Crystal; Space group; Case; Functional; Ionization potential (IP) [eV]; experimental value
MgZnO2; P4/mmm; (110) surface, 12.7 Å film; GGA-PBEsol; 4.56; -
ZnGeN2; R3m; (11-20) face, 6.4 Å film; GGA-PBEsol; 5.68; -
YSc2InN4; I4/mmm; (100) face, 4.6 Å film; r²SCAN; 3.58; -
InSbTe2Se; -; sheet; GGA-PBE; 5.25; -
wurtzite InSb; P63mc; (11-20) face, 9.4 Å film; PW91; 4.67; InSb (F-43m): ionisation energy 4.8 eV (photoemission threshold)
HfO2; -; (101)-oriented slab, about 9 Å thick, with Se for the outermost O; PW91; 5.86; -
ordered Ge0.5Sn0.5O2; Cmmm; (010) face, 6.6 Å film; GGA-PBEsol; 7.72; -
ordered In0.5Ga0.5Sb; P3m1; (11-20) face, 8.9 Å film; PBE+D3; 4.68; -